{"compound": "tetragonal (P42/nmc) Hf0.5Zr0.5O2 with C on 6.25% of the cation sites", "system": "stress-free, one quasi-random Hf15Zr15C2O64 cell", "method": "DFT (r2SCAN)", "remark": "not checked against measurements; the tetragonal cell is distorted, and is tetragonal only on average", "calculated E_gap (counting any defect levels) [eV]": 4.5}
{"compound": "C15 Zn2Zr", "method": "rev-vdW-DF2", "remark": "not checked against measurements", "ΔHf(298 K), harmonic approximation [eV/atom]": -0.303}
{"compound": "Si (silicon)", "system": "complex formed by the fluorine interstitial and a substitutional tin dopant (F_{i}–Sn_{Si}), charge 0, spin 1/2, about Cs symmetry, nucleus: F with 1 Si at 1.66 Å and 1 Sn at 2.20 Å, part of the defect, 2.2 Å from the atom with the most spin", "method": "PBEsol on HSE06 geometries", "remark": "this charge is never the stable one; probably depends on the cell's size", "∫(ρ↑ − ρ↓) dV over the atom's Voronoi cell [electrons]": 0.018}
{"compound": "clean (0001) surface of ruthenium", "system": "S atom (bonded to 3 Ru of the surface) of adsorbed atomic S, at a coverage of 0.99/nm²", "method": "r2SCAN ΔSCF on r2SCAN+rVV10 geometries", "remark": "not checked against measurements", "ΔEB(S 2p3/2) relative to S bound to 2 H in H2S(g), with the adsorbate-free work function φ added to the Fermi-referenced EB [eV]": -3.65, "initial-state component of the S 2p3/2 XPS chemical shift with respect to S coordinated by 2 H in gaseous H2S, after addition of the adsorbate-free substrate's work function [eV]": 1.00, "final-state (FS) term of the S 2p3/2 CLS (ref. S bound to 2 H in H2S gas, adsorbate-free surface WF added) [eV]": -4.65}
{"compound": "InGaZnO4 (amorphous)", "system": "Ga atom (bonded to 5 O; 3.93 Å from the defect) at an O vacancy (charge +2; the missing O was bonded to 1 Ga and 3 Zn; nearest metals Zn at 2.1 Å, Zn at 2.6 Å, Zn at 2.7 Å, Ga at 2.9 Å and In at 3.5 Å)", "method": "DFT (r2SCAN)", "remark": "not checked against measurements; a learned potential made the glass; without the cell's charged background, about 0.2 eV higher per unit of positive charge; with the core hole its sign may differ", "Ga 1s binding energy shift in the initial-state approximation, relative to the Ga mean in the pristine film [eV]": 0.19, "initial-state ΔBE(Ga 1s) vs. the same atom without the defect [eV]": 0.08}
{"compound": "gas-phase reaction BMe2(NHtBu) → BMe2 + NHtBu", "method": "a collision-limit estimate on r2SCAN-D4//PBE0-D3(BJ)", "remark": "not checked against measurements", "log10 of the upper-bound first-order rate constant (s⁻¹) in the high-pressure limit at 200 °C": -34.8, "log10 of the upper-bound first-order rate constant (s⁻¹) in the high-pressure limit at 300 °C": -25.1, "log10 of the upper-bound first-order rate constant (s⁻¹) in the high-pressure limit at 400 °C": -18.4}
{"compound": "NiAl", "space_group": "Pm-3m", "system": "Ge migration by the vacancy mechanism, on Al's site, paired with a vacancy of Al, rich limits set by the pure elements or spontaneous vacancies, ignoring other compounds", "method": "RPBE on r2SCAN geometries", "remark": "the same calculation in r2SCAN missed its lab check; an upper bound; diffusion in real samples may be far faster", "Q with thermal equilibrium vacancies (Ni-rich limit) [eV]": 2.34, "Q with thermal equilibrium vacancies (Al-rich limit) [eV]": 3.39}
{"compound": "gaseous VOCl3", "system": "name: trichlorooxovanadium", "method": "ωB97X-D3(BJ)", "r(V-O) [Å]": 1.531, "r(V-Cl) (center to ligand) [Å]": 2.125, "angle between two V–Cl bonds [deg]": 111, "θ_Cl-V-O [deg]": 108}
{"compound": "Cu (copper)", "space_group": "Fm-3m", "system": "Si-C pair (Si on Cu's site and interstitial C), supercell with 108 lattice sites", "method": "DFT (r2SCAN)", "remark": "not checked against measurements; only an order of magnitude, with no vibrational entropy", "equilibrium log₁₀[c_pair/(c1 c2)] in dilute solution at 100 °C (c1 and c2 for unpaired atoms, all concentrations per host atom)": 2.0, "equilibrium log₁₀[c_pair/(c1 c2)] in dilute solution at 400 °C (c1 and c2 for unpaired atoms, all concentrations per host atom)": 1.7}
{"compound": "thermally activated (plasma-free) ALD of NiSi on NiSi(111) exposing both Ni and Si, half-cycles in the order Ni(CO)4, SiH2I2", "system": "doses: 10 Pa for 2 s then 100 Pa for 10 s, with 5 s purges", "method": "a mean-field microkinetic model on optB88-vdW//rev-vdW-DF2 (worse than guessing on published processes)", "remark": "this model missed its lab check; growth from the precursor alone may be false; the model has no sink for the precursor's carbon, so any that stays limits growth; some by-products' volatility is assumed; no growth of NiSi, with solid C favoured; that may be false, as this functional puts deposition too far uphill", "net Ni loading per cycle at T = 100 °C [atoms/nm²]": 0.00, "net Si loading per cycle at T = 100 °C [atoms/nm²]": 0.00}
{"compound": "amorphous multicomponent oxide with In, Ga and Zn cations in a mole ratio of 2:1:2", "system": "O atom (neighbours Ga at 1.83 Å (which has 3 O), In at 2.22 Å (5 O), In at 2.37 Å (6 O), In at 2.46 Å (6 O); 3.32 Å from the defect) at an O vacancy (charge +1; the missing O was bonded to 1 In and 2 Ga; nearest metals Ga at 1.7 Å, Ga at 1.9 Å, In at 2.6 Å, Ga at 3.1 Å and Zn at 3.4 Å)", "method": "HSE06 on r2SCAN geometries", "remark": "a learned potential made the glass; this form is never the stable one in HSE06", "l = 0 component of the spin population in the atom's PAW augmentation sphere [electrons]": 0.005, "p spin population ρp inside the atom's PAW sphere [electrons]": 0.060}
{"compound": "bare tungsten(110)", "system": "reaction [C2H6N]* + HfCp(OMe)3 → OMe* + [C2H6N]Hf(C5H5)(OMe)2 (HfCp(OMe)3 = (cyclopentadienyl)trimethoxohafnium) at a full inhibitor layer of bis(dimethylamino)dimethylsilane (bound by SiMe2(NMe2)2 → SiC4H12N* + C2H6N*; 1.3 per nm²), 1.48 nm² periodic slab, gas held at 10 Pa", "method": "transition-state theory on r2SCAN+rVV10", "remark": "not checked against measurements; a structure isn't fully relaxed; from a constrained structure, not a true saddle; with estimated vibrations", "log10 of the prefactor of the reaction from the adsorbed state in s⁻¹ at 250 °C": 7.1, "log10 of the first-order rate constant for reaction of the adsorbed species, in s⁻¹, at 250 °C": -7.4}